First-principles data

r2SCAN-D4//ωB97X-D3(BJ) run on gas-phase ligand-exchange reaction Ta(CH₃)₃Cl₂ + AlCl₃ → Ta(CH₃)₂Cl₃ + Al(CH₃)Cl₂ (remark: not checked against measurements) finished: enthalpy of reaction at 298 K = -17.9 kJ/mol
CCSD(T)//ωB97X-D3(BJ) run on the gas-phase abstraction CrO2Cl2 + SiCl3 → CrO2Cl + SiCl4 (remark: the same calculation in ωB97M-V missed its lab check on transition metals' reaction enthalpies; a large T1 diagnostic) finished: enthalpy of reaction at 298 K = -168.5 kJ/mol